First-principles data

PBE+D3(BJ) run on Sn3GeSi2N8 [Pm, monoclinic], +1.6% (010) biaxial strain, out-of-plane dimension fixed finished: E_strained − E_unstrained = 7.132 meV atom⁻¹, average in-plane stress (tensile positive) = 4.904 GPa
PBEsol run on HfZrTaN3 [P3m1, trigonal] finished: density of electronic states g(E) within roughly 0.2 eV on either side of the Fermi level = 0.353 states/eV per atom
HSE06@PBE run on Ga6TeSe2S3, isolated sheet, uniaxially strained by -0.8% along a shortest lattice vector finished: computed lowest direct band-gap energy E_dir = 2.694 eV
GFN1-xTB (tight binding) run on ordered Ge0.125Si0.875 [Amm2, orthorhombic], uniaxially strained by +0.5% along [001] finished: volume = 22 Å3/atom
MACE-MPA-0+D3(BJ) (machine-learned potential) run on ordered Hf0.25Zr0.75O2 [Pm, monoclinic], +1.2% biaxial strain parallel to (001) finished: E_strained − E_unstrained = 2.784 meV atom⁻¹, average in-plane stress (tensile positive) = 3.020 GPa
PBEsol run on Ta3VO10 [Amm2, orthorhombic], -1.6% biaxial strain parallel to (001) finished: harmonic average of the effective mass of holes over crystal directions = 2.151 mₑ, E_strained − E_unstrained = 4.485 meV atom⁻¹, average in-plane stress (tensile positive) = -2.778 GPa
MACE-MPA-0 (machine-learned potential) run on CuCo2 [P-6m2, hexagonal] finished: bulk modulus B = 169 GPa
PBE run on Ni2H [R-3m, rhombohedral], uniaxially strained by -1% along [0001] finished: volume = 8 Å3/atom
MACE-MPA-0 (machine-learned potential) run on GaAl3As3Sb [Pmm2, orthorhombic] finished: volume = 25 Å3/atom
r²SCAN run on Hf3MoN2 [Amm2, orthorhombic] finished: computed band gap Eg = 0.0 eV
optB86b-vdW run on FePtNi2 [Pmm2, orthorhombic] finished: net spin moment = 1.2 μB/atom
LDA run on CsSrI3 [Pm-3m] finished: average electron effective mass = 0.30 mₑ
r²SCAN run on Zr2TiGeO8 [Cm, monoclinic], -3.6% biaxial strain parallel to (010) finished: length of lattice vector a = 11.32 angstrom, unit-cell edge length b = 3.994 angstrom, c = 7.129 angstrom, crystal density = 4.750 g cm⁻³, nearest-neighbor distance averaged over all atoms = 1.857 angstrom, smallest first-neighbour distance of zirconium = 1.919 angstrom
rev-vdW-DF2 run on WCr3O12 [Pm, monoclinic], +3.6% biaxial strain parallel to (001) finished: volume = 12 Å3/atom
PBEsol run on In3GaN2As2 [P-4m2, tetragonal], +2% (100) biaxial strain, out-of-plane dimension fixed finished: nearest-neighbor distance averaged over all atoms = 2.298 angstrom, smallest first-neighbour distance of nitrogen = 2.132 angstrom, longest N–X distance (X = first-shell neighbor) = 2.258 angstrom
revPBE run on hcp Cu [P63/mmc] finished: density of electronic states g(E) within roughly 0.2 eV on either side of the Fermi level = 0.337 states/eV per atom, Fermi velocity averaged over the Fermi surface = 9.892 10⁵ m/s